Computed values

PBEsol gives interstitial F at the Σ7 (321)[-111] symmetric tilt grain boundary in CsCl-type NiAl (one solute atom per 0.92 nm²) (remark: not checked against measurements) an energy of the solute at its most stable segregation site minus that at an interstitial site in bulk NiAl of -1.76 eV.